## MgZn7S7Se in P3m1, on the lattice of CdZn7S7Se
r²SCAN results
mean distance to the nearest neighbour: 2.363 Å
mean distance from the Mg site to its 4 nearest neighbours: 2.477 Å

## Ru₂CoPtNi₂ in P4mm
LDA results
orbital moment of the most magnetic element: 0.027 μB
Poisson's ratio (Hill average): 0.294
longitudinal speed of sound in a polycrystal: 6.082 km/s
transverse speed of sound in a polycrystal: 3.286 km/s
elastic Debye temperature: 478.6 K

## ZrVFe3Co in R3m, on the lattice of ZrNbFe3Co
PBEsol+DMFT results
largest lasting moment of a d shell in the paramagnet: 0.810 μB
largest instantaneous moment of a d shell: 2.108 μB
mass enhancement of the quasiparticles: 1.975

## delafossite PdCoO₂ in R3̄m, uniaxial strain ∥ [0001]: +1%
PBEsol+U results
volume: 10.1 Å³ per atom

## SrPtH4 in Immm, +3.38% shear strain between [001] and [100]
LDA results
mean electron mass: 0.25 electron masses

## C15H7Cl2N4O2 in P21/c, at 2 GPa
PET-MAD-S 1.6+D3(BJ) (machine-learned potential) results
remark: without LO-TO splitting
top optical phonon: 3266 cm⁻¹

## ZrPtSi₃ in P2/m, keeping the ZrNiSi₃ lattice
HSE06 results
theoretical band gap: 0.00 eV

## Pd₂AuAgSn₄ in P3̄m1
HSE12 results
theoretical band gap: 0.00 eV

## Hf₃Ga₂ in P4/mbm
PBEsol results
energy of formation: -0.47 eV per atom

## dicalcium ruthenate in I4/mmm
PBEsol results
reflectance at 589 nm: 8.772 %
refractive index at 589 nm: 1.782
extinction coefficient at 589 nm: 0.272
refractive index at 193 nm: 2.767
extinction coefficient at 193 nm: 1.741

## Mg4Pt2GaSn in P-6m2
MACE-MPA-0 (machine-learned potential) results
elastic constant C44: 35.50 GPa
Poisson's ratio (Hill average): 0.316
longitudinal speed of sound in a polycrystal: 4.190 km/s
transverse speed of sound in a polycrystal: 2.172 km/s
elastic Debye temperature: 271.4 K

## disodium hexafluoroiridate in P3̄1m, +0.5% biaxial strain parallel to (0001)
r²SCAN+rVV10 results
largest spin moment on one atom: 0.600 μB

## Hf₅CrN₆ in C2/m
PBEsol results
remark: not the ground state
volume: 11.0 Å³ per atom

## Ti₄CoSe₈ in C2/m
LDA results
density of states within about 0.4 eV of the Fermi level: 0.534 states/eV per atom
spin polarisation near the Fermi level: -8.53 %
largest spin moment on one atom: 0.822 μB

## Fe₆NO in R3̄
vdW-DF-cx results
net moment: 1.48 μB per atom

## C₁₀H₆B₂F₄N₄ in C2/m, external pressure of 2 GPa
HSE06+D3(BJ) results
theoretical smallest direct gap: 4.965 eV

## Ta₃CrAl₂C₂ in P3m1, biaxially strained by +3% in the (0001) plane, cell otherwise fixed
HSE06 results
theoretical band gap: 0.00 eV

## bixbyite-type nickelic oxide
OFR2 results
density of states within about 0.4 eV of the Fermi level: 0.465 states/eV per atom
spin polarisation near the Fermi level: 39.87 %
largest spin moment on one atom: 0.831 μB

## Ca₄As₂BrI in R3̄m
PBEsol results
volume: 28.7 Å³ per atom

## α-PbO2-type tin(IV) oxide in Pbcn, -4.5% biaxial strain parallel to (100)
HSE06+BSE results
reflectance at 589 nm: 12.17 %
refractive index at 589 nm: 2.071
observed: unstrained SnO2 (rutile, P42/mnm): refractive index = 1.9968 (tetragonal)

## TaSe2 in Fmm2, +2% biaxial strain in the (010) plane
HSEsol+SOC results
theoretical band gap: 0.00 eV
observed: unstrained TaSe2 (phase not stated): band gap = 0 eV (a metal, no gap)

## BeZnSi2As4 in I-42m
MACE-MPA-0 (machine-learned potential) results
lowest optical phonon at the zone centre (negative if imaginary): 91.69 cm⁻¹

## Rb₂MnI₆ in Fm3̄m
r²SCAN results
energy of formation: -1.19 eV per atom

## Zr2Co3NiSi4 in C222
PBEsol results
lowest optical phonon at the zone centre (negative if imaginary): 132.1 cm⁻¹